In2CdS4(100) (space group Fd-3m) by band alignment (HSE06, as a correction to r²SCAN+rVV10) (remark: about 0.3 eV more on a face of like energy) => HSE06 hole injection barrier from InP at the lowest-energy surface 1.17 eV
RuPrBa2O6(100) (space group C2/m) by band alignment (HSE06, as a correction to r²SCAN+rVV10) (remark: from the mean of two faces 1.0 eV apart; about 1.5 eV more on a face of like energy; 4f levels left out) => HSE06 hole injection barrier from InP at the lowest-energy surface -0.69 eV